First-principles data

r2SCAN run on K2ZnSi2O6 in C2221, at 300 K finished: cubic forces at classical thermal displacements percent of harmonic = 15, four phonon percent of heat carrying phonons scattering = 22, tunnelling percent of conductivity = 26
r2SCAN run on BiInIrO6 in P-31c, at 600 K finished: cubic forces at classical thermal displacements percent of harmonic = 23, four phonon percent of heat carrying phonons scattering = 22, tunnelling percent of conductivity = 46
r2SCAN run on GeRuS in Pmn21, at 300 K finished: cubic forces at classical thermal displacements percent of harmonic = 13, four phonon percent of heat carrying phonons scattering = 2, tunnelling percent of conductivity = 1
r2SCAN+rVV10 run on K2NiAs2 in Cmcm, at 300 K finished: cubic forces at classical thermal displacements percent of harmonic = 23, four phonon percent of heat carrying phonons scattering = 11, tunnelling percent of conductivity = 12